Computed values

r²SCAN+U gives Bi<sub>5</sub>MnFe<sub>4</sub>O<sub>15</sub> (#1) a mean Bader charge (Bi) of 1.95 e, a mean Bader charge (Mn) of 1.83 e, a mean Bader charge (Fe) of 1.89 e and a mean Bader charge (O) of -1.28 e. r²SCAN+rVV10 gives CaMgTe2 (Pmmn) a mean Bader charge (Ca) of 1.46 e, a mean Bader charge (Mg) of 1.65 e and a mean Bader charge (Te) of -1.56 e. r²SCAN+rVV10 gives Cs2KBi2Br9 (P-3m1) a mean Bader charge (Cs) of 0.87 e, a mean Bader charge (K) of 0.91 e, a mean Bader charge (Bi) of 1.48 e and a mean Bader charge (Br) of -0.62 e. r2SCAN meta-GGA gives Y3Fe2Ni4 (C2/m) a mean Bader charge (Y) of 1.58 e, a mean Bader charge (Fe) of -0.25 e and a mean Bader charge (Ni) of -1.06 e. r2SCAN meta-GGA predicts that Nb<sub>3</sub>Mo<sub>3</sub>Al<sub>2</sub> (#155) has a mean Bader charge (Nb) of 0.41 e, a mean Bader charge (Mo) of -0.65 e and a mean Bader charge (Al) of 0.37 e. r2SCAN meta-GGA predicts that LaPd4In2Al (R-3m) has a mean Bader charge (La) of 1.60 e, a mean Bader charge (Pd) of -1.03 e, a mean Bader charge (In) of 0.44 e and a mean Bader charge (Al) of 1.66 e. r²SCAN+rVV10 gives PbYCuTe3 (Cmcm) a mean Bader charge (Pb) of 0.89 e, a mean Bader charge (Y) of 1.83 e, a mean Bader charge (Cu) of 0.13 e and a mean Bader charge (Te) of -0.95 e. r²SCAN+rVV10 predicts that AgInS<sub>2</sub> (#31) has a mean Bader charge (Ag) of 0.42 e, a mean Bader charge (In) of 1.31 e and a mean Bader charge (S) of -0.86 e. r2SCAN meta-GGA predicts that TaFeRhPt (#47) has a mean Bader charge (Ta) of 1.50 e, a mean Bader charge (Fe) of 0.32 e, a mean Bader charge (Rh) of -0.66 e and a mean Bader charge (Pt) of -1.16 e. r2SCAN meta-GGA gives MgCrN<sub>2</sub> (#33) a mean Bader charge (Mg) of 1.70 e, a mean Bader charge (Cr) of 1.68 e and a mean Bader charge (N) of -1.69 e. r2SCAN meta-GGA predicts that HfPd<sub>2</sub>Au<sub>2</sub> (#12) has a mean Bader charge (Hf) of 1.91 e, a mean Bader charge (Pd) of -0.40 e and a mean Bader charge (Au) of -0.56 e. r²SCAN+rVV10 gives C<sub>8</sub>H<sub>19</sub>N<sub>2</sub>O<sub>2</sub>PS<sub>2</sub> (#2) a mean Bader charge (C) of 0.24 e, a mean Bader charge (H) of 0.08 e, a mean Bader charge (P) of 3.34 e, a mean Bader charge (O) of -1.37 e, a mean Bader charge (N) of -1.45 e and a mean Bader charge (S) of -0.57 e. r²SCAN+rVV10 predicts that La<sub>4</sub>Ni<sub>3</sub>Sb<sub>8</sub> (#121) has a mean Bader charge (La) of 1.51 e, a mean Bader charge (Ni) of -0.37 e and a mean Bader charge (Sb) of -0.62 e. r2SCAN meta-GGA gives Sr3Pt3In (C2/m) a mean Bader charge (Sr) of 1.35 e, a mean Bader charge (Pt) of -1.47 e and a mean Bader charge (In) of 0.34 e. r2SCAN meta-GGA predicts that Ti<sub>2</sub>CrCo (#123) has a mean Bader charge (Ti) of 1.13 e, a mean Bader charge (Cr) of -0.77 e and a mean Bader charge (Co) of -1.49 e. r²SCAN+rVV10 gives AcI<sub>3</sub> (#176) a mean Bader charge (Ac) of 2.05 e and a mean Bader charge (I) of -0.68 e. r2SCAN meta-GGA predicts that YAu<sub>3</sub>In (#59) has a mean Bader charge (Y) of 1.84 e, a mean Bader charge (Au) of -0.79 e and a mean Bader charge (In) of 0.52 e. r²SCAN+rVV10 gives RbBaPaSe<sub>4</sub> (#107) a mean Bader charge (Rb) of 0.82 e, a mean Bader charge (Ba) of 1.53 e, a mean Bader charge (Pa) of 2.14 e and a mean Bader charge (Se) of -1.12 e. r2SCAN meta-GGA gives FeSn<sub>2</sub> (#12) a mean Bader charge (Fe) of -0.08 e and a mean Bader charge (Sn) of 0.04 e. r²SCAN+rVV10 gives AgSn<sub>4</sub>Te<sub>5</sub> (#139) a mean Bader charge (Ag) of 0.25 e, a mean Bader charge (Sn) of 0.69 e and a mean Bader charge (Te) of -0.60 e. r2SCAN meta-GGA gives Am<sub>3</sub>NbO<sub>6</sub> (#14) a mean Bader charge (Am) of 1.76 e, a mean Bader charge (Nb) of 2.74 e and a mean Bader charge (O) of -1.34 e. r2SCAN meta-GGA gives ErNiP (#194) a mean Bader charge (Er) of 1.71 e, a mean Bader charge (Ni) of -0.48 e and a mean Bader charge (P) of -1.23 e. r2SCAN meta-GGA gives Sc2Sb (P4/nmm) a mean Bader charge (Sc) of 1.07 e and a mean Bader charge (Sb) of -2.14 e. r²SCAN+U predicts that RbVF<sub>4</sub> (#15) has a mean Bader charge (Rb) of 0.92 e, a mean Bader charge (V) of 2.13 e and a mean Bader charge (F) of -0.76 e.